Calculated properties

Calculations on Sn3Pb3Se2Te4 (Pm, No. 6) with BEEF-vdW yield a conduction-band effective mass of 0.18 m_e. With PBEsol, we obtain for ZnSnAsP (P-4, No. 81) (2 + 2 superlattice) a conduction-band effective mass of 0.03 m_e. With PBEsol, we obtain for Y2SeSF2 (P2/c) (2 + 2 superlattice) a conduction-band effective mass of 0.70 m_e. With HSE06, we obtain for Li2Lu2Pd2SiGe (P3m1, No. 156) (3 + 3 superlattice) a conduction-band effective mass of 0.30 m_e. With PBEsol, we obtain for scheelite-type BaWO4 (I41/a, No. 88) (remark: doubtful) a conduction-band effective mass of 1.57 m_e. Calculations on HfZrO4 (Pm, No. 6) (3 + 3 superlattice) with PBEsol (remark: doubtful) yield a conduction-band effective mass of 1.29 m_e. Calculations on CuAgSc2S4 (P2221, No. 17) (2 + 2 superlattice) with PBEsol yield a conduction-band effective mass of 0.90 m_e. Calculations on LiLa2AuO2Te2 (P-4m2) with HSE06 yield a conduction-band effective mass of 4.28 m_e. Calculations on NaInAs (C2/m) with MS0 yield a conduction-band effective mass of 0.11 m_e. With r²SCAN, we obtain for ZnSiAsP (P-4, No. 81) (2 + 2 superlattice) a conduction-band effective mass of 0.41 m_e. Calculations on B2AsP (P-4m2, No. 115) (4 + 4 superlattice) with PBEsol yield a conduction-band effective mass of 0.35 m_e. With optB86b-vdW, we obtain for ScSF (P4/nmm, No. 129) a conduction-band effective mass of 0.49 m_e. Calculations on K2InGaS4 (C2, No. 5) (1 + 1 superlattice) with PBEsol yield a conduction-band effective mass of 0.37 m_e. With r²SCAN, we obtain for Rb2AlGaS4 (C2, No. 5) (1 + 1 superlattice) a conduction-band effective mass of 0.41 m_e. Calculations on LiNbO3-type MgTiO3 (R3c) with SCAN (remark: doubtful) yield a conduction-band effective mass of 1.86 m_e. Calculations on Ba2Sr2SbBiO (Cm, No. 8) (2 + 2 superlattice) with r²SCAN yield a conduction-band effective mass of 0.24 m_e. With rSCAN, we obtain for TiSiO4 (I41md, No. 109) a conduction-band effective mass of 2.23 m_e. Calculations on LiTaO2 (P63/mmc, No. 194) with PBEsol (remark: doubtful) yield a conduction-band effective mass of 1.41 m_e. With r²SCAN, we obtain for KInAs (C2/m, No. 12) (remark: doubtful) a conduction-band effective mass of 0.19 m_e. With HSE06, we obtain for InBiTeSe (R3m, No. 160) (1 + 1 superlattice) (remark: doubtful) a conduction-band effective mass of 0.12 m_e. Calculations on Ca2Sn4Se3S3 (P2/m, No. 10) (1 + 1 superlattice) with LDA (remark: doubtful: the gap is so narrow that the bands may be inverted) yield a conduction-band effective mass of 0.14 m_e. With HSE06, we obtain for KCuC2 (P42/mmc, No. 131) a conduction-band effective mass of 0.44 m_e. With r2SCAN+D3(BJ), we obtain for SnSeS (P3m1, No. 156) (4 + 4 superlattice) a conduction-band effective mass of 0.35 m_e. Calculations on Ba2HFI2 (P-4m2, No. 115) (1 + 1 superlattice) with PBEsol yield a conduction-band effective mass of 0.49 m_e.